Computed values

r2SCAN+rVV10 with HSE06 band edges run on BaSc2Te4 (Pnma), N_{Te} center, Wyckoff site 4c, atomic coordinates 0.09, 0.25, 0.57 finished: E(0/-) - E_VBM = 0.02 eV, E_CBM - E(0/-) = 1.02 eV
r2SCAN+rVV10 with HSE06 band edges run on Sr2GaSiP (P21/m), B_{Si} center finished: E(0/-) - E_VBM = 0.33 eV, E_CBM - E(0/-) = 0.11 eV
r2SCAN+rVV10 with HSE06 band edges run on ordered In0.5Al0.5As (R3m), Sn_{In} center finished: E(+/0) - E_VBM = 1.37 eV, E_CBM - E(+/0) = 0.01 eV
DD-RSH-CAM run on SrC2O2N2 (R3c), O_{N} center, Wyckoff 18b, (x, y, z) = (0.04, 0.13, 0.38) finished: E(+/-) - E_VBM = 5.16 eV, E_CBM - E(+/-) = 2.12 eV
DFT-HSE06 run on Cu2CdGeSe2S2 (Fmm2), Li_{Cd} center finished: E(0/-) - E_VBM = 0.05 eV, E_CBM - E(0/-) = 1.17 eV
r2SCAN with HSE06 band edges run on brookite TiO2 (Pbca), O_{i} center (remark: further charges may be stable) finished: E(0/2-) - E_VBM = 2.50 eV, E_CBM - E(0/2-) = 1.36 eV
DFT-HSE06 run on V2O5 (Cc), Vac_{V} center, site at 0 0.13 0, multiplicity 4, Wyckoff letter a finished: E(3+/2+) - E_VBM = 1.07 eV, E_CBM - E(3+/2+) = 1.91 eV, E(-/2-) - E_VBM = 2.52 eV, E_CBM - E(-/2-) = 0.45 eV, E(2-/5-) - E_VBM = 2.57 eV, E_CBM - E(2-/5-) = 0.41 eV
DFT-HSE06 run on ordered Hf0.5Zr0.5O2 (Pc), V_{O} center, alloy in an ordered configuration finished: E(2+/+) - E_VBM = 3.74 eV, E_CBM - E(2+/+) = 1.85 eV, E(+/0) - E_VBM = 3.85 eV, E_CBM - E(+/0) = 1.73 eV, E(0/-) - E_VBM = 5.10 eV, E_CBM - E(0/-) = 0.48 eV